Simulation summary

formula & case & functional & remark & result \\
\hline
amorphous In-Ga-Zn-O (In:Ga:Zn = 2:3:1) & O atom (bonded to 2 In, 1 Ga and 1 Zn; 3.72 Å from the defect) at an O vacancy holding two H (charge +2; as one H on metal and a hydroxyl; the missing O was bonded to 2 In, 1 Ga and 1 Zn; nearest metals Ga at 1.8 Å, In at 2.2 Å, Zn at 2.5 Å, In at 2.5 Å and In at 3.6 Å) & r2SCAN meta-GGA & such values missed their lab check; a learned potential made the glass & ¹⁷O quadrupole coupling constant (C_Q) 3.13 MHz; asymmetry η$_{Q}$ of the quadrupole coupling tensor 0.26 \\
amorphous In-Zn-O with In:Zn = 2:1 & O atom (bonded to 4 In at 2.15 to 2.21 Å), defect-free, quenched sample 2 & r2SCAN with semicore states & such values missed their lab check; a learned potential made the glass & ¹⁷O quadrupole coupling constant (C_Q) 1.98 MHz \\
glassy InGaZnO$_{4}$ & O atom (bonded to 2 In, 1 Ga and 1 Zn; 3.27 Å from the defect) at an O vacancy holding one H (charge +1; as H on metal; the missing O was bonded to 1 Ga and 3 Zn; nearest metals Zn at 1.8 Å, Zn at 1.9 Å, Zn at 2.6 Å, Ga at 3.0 Å and In at 3.4 Å) & r2SCAN meta-GGA & such values missed their lab check; a learned potential made the glass & ¹⁷O quadrupole coupling constant (C_Q) 2.83 MHz; asymmetry η$_{Q}$ of the quadrupole coupling tensor 0.37 \\
amorphous In-Ga-Zn-O (In:Ga:Zn = 2:2:1) & O atom (bonded to 2 In and 1 Ga at 1.86 to 2.27 Å), defect-free, quenched sample 6 & r2SCAN with semicore states & such values missed their lab check; a learned potential made the glass & ¹⁷O quadrupole coupling constant (C_Q) 5.06 MHz \\
amorphous In-Ga-Zn-O (In:Ga:Zn = 1:1:2) & O atom (neighbours Ga at 1.84 Å (which has 4 O), Zn at 2.01 Å (3 O), Zn at 2.10 Å (4 O), In at 2.21 Å (6 O); 3.74 Å from the defect) at an O vacancy (charge +2; the missing O was bonded to 3 In and 1 Zn; nearest metals In at 2.1 Å, In at 2.2 Å, Zn at 2.4 Å, In at 2.8 Å and Zn at 3.5 Å) & r2SCAN meta-GGA & such values missed their lab check; a learned potential made the glass; includes a lasting rearrangement of the glass; the sign means little, as η is near 1 & ¹⁷O quadrupole coupling constant (C_Q) 3.15 MHz; asymmetry η$_{Q}$ of the quadrupole coupling tensor 0.96 \\
glassy In$_{2}$O$_{3}$ & O atom (bonded to 4 In; 3.02 Å from the defect) at an O vacancy holding one H (charge +1; as H on metal; the missing O was bonded to 3 In; nearest metals In at 1.6 Å, In at 2.2 Å, In at 2.4 Å, In at 3.1 Å and In at 3.8 Å) & HSE06 on r2SCAN geometries & such values missed their lab check; a learned potential made the glass; includes a lasting rearrangement of the glass & ¹⁷O quadrupole coupling constant (C_Q) 2.23 MHz \\
amorphous In-Ga-Zn-O (In:Ga:Zn = 3:1:2) & O atom (bonded to 2 In and 1 Zn at 1.91 to 2.12 Å), defect-free, quenched sample 3 & HSE06 on r2SCAN geometries & such values missed their lab check; a learned potential made the glass; the sign means little, as η is near 1 & ¹⁷O quadrupole coupling constant (C_Q) 3.26 MHz \\
amorphous In-Ga-O with In:Ga = 1:1 & O atom (bonded to 3 In and 1 Ga; 3.64 Å from the defect) at interstitial H (charge -1; as H on metal; nearest metals Ga at 1.7 Å, In at 2.0 Å, In at 2.7 Å, Ga at 3.0 Å and In at 3.6 Å) & r2SCAN meta-GGA & such values missed their lab check; a learned potential made the glass; usually not the lowest form at this charge & ¹⁷O quadrupole coupling constant (C_Q) -2.65 MHz; asymmetry η$_{Q}$ of the quadrupole coupling tensor 0.76 \\
amorphous In-Zn-O with In:Zn = 1:3 & O atom (bonded to 2 In and 2 Zn; 2.10 Å from the defect) at interstitial H (charge +1; as a hydroxyl; nearest metals Zn at 2.2 Å, Zn at 2.3 Å, In at 2.7 Å, In at 2.8 Å and Zn at 2.9 Å) & LAK on r2SCAN geometries & such values missed their lab check; a learned potential made the glass & ¹⁷O quadrupole coupling constant (C_Q) 3.04 MHz \\
amorphous In-Zn-O with In:Zn = 1:1 & O atom (bonded to 3 In and 2 Zn at 1.98 to 2.57 Å), defect-free, quenched sample 3 & LAK on r2SCAN geometries & such values missed their lab check; a learned potential made the glass & ¹⁷O quadrupole coupling constant (C_Q) -3.00 MHz \\
amorphous In-Ga-Zn-O (In:Ga:Zn = 2:1:2) & O atom (bonded to 2 In and 1 Ga; 2.69 Å from the defect) at interstitial H (charge -1; as H on metal; nearest metals Ga at 1.6 Å, Ga at 2.1 Å, Zn at 2.9 Å, Ga at 3.2 Å and Ga at 3.2 Å) & HSE06 on r2SCAN geometries & such values missed their lab check; a learned potential made the glass; usually not the lowest form at this charge & ¹⁷O quadrupole coupling constant (C_Q) 5.87 MHz \\
amorphous In-Ga oxide (In:Ga = 3:1) & O atom (bonded to 4 In; 3.97 Å from the defect) at interstitial H (charge -1; as a hydroxyl; nearest metals In at 2.6 Å, In at 2.7 Å, In at 2.8 Å, In at 2.9 Å and In at 3.1 Å) & HSE06 on r2SCAN geometries & such values missed their lab check; a learned potential made the glass; it may ionize in a larger cell; metals trap two of the electrons, and in HSE06 such forms are almost never as stable as charge +1 & ¹⁷O quadrupole coupling constant (C_Q) -2.06 MHz \\